Crystal  Symmetry  System  Functional  Result
D0c Pt3Al  -  magnesium dopant on an aluminum site, 1-in-8 replacement  PBEsol  energy of substitution 0.7 eV
Rb2GeClIBr2  Immm  -  HSE06  theoretical energy band gap 1.5 eV